DFT results

At the r2SCAN level, SrGaAlS4 (P4/nbm) shows a me* in the ab plane of 0.55 m₀ and an electron effective mass me* along the c direction of 0.27 m₀.
At the r2SCAN+rVV10 level, ThSe2 (Pnma) shows an electron effective mass me* along the c direction of 0.61 m₀, an electron effective mass along a of 0.70 m₀ and a b-axis electron effective mass of 1.0 m₀.